formula  space group  case  theory  remark  result  measured
Ba<sub>3</sub>Te<sub>2</sub>Se  No. 164  p-type transport  HSE06 + spin-orbit coupling  -  (S²σ/τ)_max at room temperature subject to abs(S) ≥ 100 μV/K 5.1 ×10¹⁰ W/(m K² s)  -
VTiLa<sub>2</sub>S<sub>6</sub>  No. 14  -  r2SCAN + spin-orbit coupling  -  magneto-crystalline anisotropy energy density K<sub>MCA</sub> 0.0069 MJ/m³; MCA energy 0.0091 meV per magnetic atom  -
ordered LaGe<sub>0.5</sub>Si<sub>0.5</sub>  No. 12  -  DFT (r2SCAN)  -  shortest Ge–Si bond length 2.54 Å; shortest La–Si bond length 3.14 Å; shortest La–Ge bond length 3.16 Å  -
AuPt<sub>12</sub>Mn<sub>3</sub>  No. 123  -  DFT (r2SCAN)  -  V<sub>zz</sub> at the Au nucleus 3.71 ×10²¹ V/m²; quadrupole asymmetry parameter for gold 0.00; magnitude of C<sub>Q</sub>(Au) 49.0 MHz; highest NQR transition frequency for Au 24.5 MHz  -
FeBaN<sub>3</sub>  No. 63  -  r2SCAN + spin-orbit coupling  -  m<sub>orb</sub>(Fe) for M ∥ b 0.023 Bohr magnetons; local orbital moment on Fe for spin quantisation along the a axis 0.017 Bohr magnetons  -
Sn<sub>3</sub>SrSe<sub>4</sub>  No. 6  -  r2SCAN+rVV10  -  Sr RMS displacement per axis at 0 K 0.046 Å; Sn RMS displacement per axis at 0 K 0.047 Å; Se RMS displacement per axis at 0 K 0.046 Å  -
LaVO3  P21/c  -  r2SCAN+U  -  hole effective mass along c 3.2 mₑ; hole effective mass along the b axis 5.5 mₑ  LaVO3 (Pnma): hole mass 17 m_e (polycrystal, from transport data)
Sc4AuC2  Cmcm  -  DFT (r2SCAN)  -  V<sub>zz</sub> at the Au nucleus -9.02 ×10²¹ V/m²; quadrupole asymmetry parameter for gold 0.83; magnitude of C<sub>Q</sub>(Au) 119 MHz; highest NQR transition frequency for Au 66.2 MHz  -
interface between NbN and Cd<sub>2</sub>SeTe(110)  -  -  DFT (r2SCAN)  -  interfacial energy 1.13 J/m2  -
Fe<sub>2</sub>TlRbI<sub>8</sub>  No. 12  -  r2SCAN+U+rVV10  -  E(VB) − E(VB−1) in the spin channel of the valence-band maximum 0.02 eV  -
GaScSr<sub>2</sub>Se<sub>5</sub>  No. 36  -  r2SCAN+rVV10  -  RMS atomic displacement (Ga, a axis, 298 K) 0.093 Å; RMS atomic displacement (Ga, b axis, 298 K) 0.105 Å; square root of the c-axis mean-square displacement (MSD) of Ga at 298 K 0.101 Å; RMS atomic displacement (Se, a axis, 298 K) 0.093 Å; RMS atomic displacement (Se, b axis, 298 K) 0.101 Å; square root of the c-axis mean-square displacement (MSD) of Se at 298 K 0.098 Å  -
tetragonal HfSrO<sub>3</sub>  No. 140  Al<sub>Hf</sub>, in the growth that favours it most  r2SCAN with HSE06 band edges  further charges may be stable; The perfect crystal gains by a distortion that a defect or a carrier set off in another calculation, so it is probably unstable at 0 K, and these numbers are for the undistorted form  formation energy with the Fermi level at midgap -0.10 eV  -
Ru<sub>3</sub>CuO<sub>12</sub>  No. 161  -  DFT (r2SCAN)  -  mean Cu spin magnetic moment including the spin polarization it induces 0.16 Bohr magnetons; mean Ru spin magnetic moment including the spin polarization it induces 0.34 Bohr magnetons  -
ZnAuRu  No. 129  -  DFT (r2SCAN)  -  V<sub>zz</sub> at the Ru nucleus -0.55 ×10²¹ V/m²; magnitude of C<sub>Q</sub>(Ru) 6.08 MHz; highest NQR transition frequency for Ru 1.82 MHz; V<sub>zz</sub> at the Au nucleus 8.72 ×10²¹ V/m²; quadrupole asymmetry parameter for gold 0.00  -
Mo<sub>2</sub>VCsO<sub>8</sub>  No. 164  -  r2SCAN+U  -  energy above the convex hull 5 meV atom⁻¹  -
GaLi<sub>2</sub>Rb<sub>3</sub>F<sub>9</sub>  No. 164  -  hybrid DFT (HSE06)  -  calculated electronic band gap 0.26 eV  -